DFT results

Q: What does DFT-PBE give for W2SSe3 [P-3m1] (remark: doubtful: it includes the strain energy of another functional's geometry)?
A: The formation energy is -0.6 eV per atom.